Simulation summary

1. V2ScYO8 (space group #82), (001) biaxial strain, ε = -1.5%: DFT (r2SCAN) strain normal to the (001) plane 1.486 %
2. BiCa2K2As (space group #99), (001) biaxial strain, ε = +0.75%: DFT (r2SCAN) strain normal to the (001) plane -0.654 %
3. Ga6P2As3Sb (space group #115), (001) biaxial strain, ε = +1%: hybrid DFT (HSE06) strain normal to the (001) plane -0.854 %
4. tungsten digermanide (space group #139), (001) biaxial strain, ε = +2%: DFT (r2SCAN) strain normal to the (001) plane -0.811 %
5. Ga3AlP4 (space group P-4m2), +1.5% biaxial strain in the (001) plane: DFT (r2SCAN) strain normal to the (001) plane -1.333 %
6. SnGeO4 (space group #119), (001) biaxial strain, ε = +1%: DFT (r2SCAN) strain normal to the (001) plane -1.026 %
7. In3PtLa (space group #107), (001) biaxial strain, ε = +1%: DFT (r2SCAN) strain normal to the (001) plane -1.154 %
8. TiSi4C5 (space group #82), (001) biaxial strain, ε = +2.4%: DFT (r2SCAN) strain normal to the (001) plane -2.180 %
9. Bi2Mg2Sr (space group #139), (001) biaxial strain, ε = -2%: hybrid DFT (HSE06) strain normal to the (001) plane 0.893 %
10. TlCs4Br5 (space group #79), (001) biaxial strain, ε = -0.5%: DFT (r2SCAN) strain normal to the (001) plane 0.153 %
11. BaMgIn3 (space group I-4m2), +0.5% biaxial strain in the (001) plane: DFT (r2SCAN) strain normal to the (001) plane -0.314 %
12. In2NAs (space group #115), (001) biaxial strain, ε = -1.6%: DFT (r2SCAN) strain normal to the (001) plane 2.121 %
13. FePd (space group I41/amd), -0.5% biaxial strain in the (001) plane: DFT (r2SCAN) strain normal to the (001) plane 0.682 %
14. InBa2O3F (space group #129), (001) biaxial strain, ε = +1%: DFT (r2SCAN) strain normal to the (001) plane -0.941 %
15. LaCo2B2 (space group I4/mmm), -2% biaxial strain in the (001) plane: DFT (r2SCAN) strain normal to the (001) plane 1.819 %
16. stannite CZGeSe, (001) biaxial strain, ε = -1%: DFT (r2SCAN) strain normal to the (001) plane 1.195 %
17. MoSi2-type AlAu2, (001) biaxial strain, ε = +0.5%: DFT (r2SCAN) strain normal to the (001) plane -0.598 %
18. SrCu2SiS4 (space group I-42m), +3.6% biaxial strain in the (001) plane: DFT (r2SCAN) strain normal to the (001) plane -5.561 %
19. ZnMgSSe (space group #115), (001) biaxial strain, ε = +3%: DFT (r2SCAN) strain normal to the (001) plane -3.949 %
20. sodium sulfhydrate (space group #87), (001) biaxial strain, ε = -1.2%: DFT (r2SCAN) strain normal to the (001) plane 0.105 %
21. SnScMg2 (space group #123), (001) biaxial strain, ε = +2.4%: DFT (r2SCAN) strain normal to the (001) plane -1.239 %
22. NbTiPb2O6 (space group #123), (001) biaxial strain, ε = +2%: DFT (r2SCAN) strain normal to the (001) plane -1.358 %
23. scheelite lutetium orthoniobate (space group #88), (001) biaxial strain, ε = -0.5%: DFT (r2SCAN) strain normal to the (001) plane 0.318 %
24. chalcopyrite CuInS2 (space group I-42d), +2% biaxial strain in the (001) plane: hybrid DFT (HSE06) strain normal to the (001) plane -2.519 %